Computed values

formula  symmetry  system  method  remark  result
N2Zn3  P63/mmc  -  DFT-LDA  -  arithmetic mean of the Voigt and Reuss shear moduli 65.87 GPa; E_VRH 174.9 GPa; c11 266.4 GPa; c12 157.8 GPa; c13 99.20 GPa; c33 279.0 GPa
Ni3O  P6322  keeping the Ni3N lattice  DFT-LDA  -  net spin moment 0.00 μ_B/atom
NbS6SnV  R3  -  TASK  -  near-Fermi-level density of states (DOS, window half-width ≈ 0.2 eV) 0.531 states/eV per atom; spin polarization P close to the Fermi level 50.41 %; max. atomic spin moment m_s 1.684 μB
C2HgN2Se2  C2/m  pressure: 1 GPa  TM  -  m_e* 0.71 m₀
Al2NO  R-3m  -  DFT-LDA  -  near-Fermi-level density of states (DOS, window half-width ≈ 0.2 eV) 0.276 states/eV per atom; mean Fermi velocity ⟨v_F⟩ 6.102 10⁵ m/s
Ge3PbSSe3  Cm  -1.5% strain applied along the [010] axis  HSE  -  maximum first-shell Se–neighbour separation r_max 3.433 Å; mean strain normal to the load axis 0.670 %
GeNb2Pt2Si  Pmc21  -  LAK  doubtful: it includes the strain energy of another functional's geometry  heat of formation -0.71 eV per atom
ordered Hg0.2Cd0.8Te  Cm  keeping the HgZn4Te5 lattice  DFT-LDA  -  m_e* 0.06 m₀
SSeY  Cm  -  SCAN+rVV10  -  hole effective mass m_h* harmonically averaged over directions 0.881 m₀
AlHf2NbO8  I-4m2  -  AM05  -  computed direct gap E_g,dir 2.561 eV
Mo2PtSe2Te4  P-6m2  -  r²SCAN+rVV10  -  average volume per atom 25.4 Å^3/atom
C3In3Sc  P63/mmc  -  GGA-PBEsol  -  computed direct gap E_g,dir 0.435 eV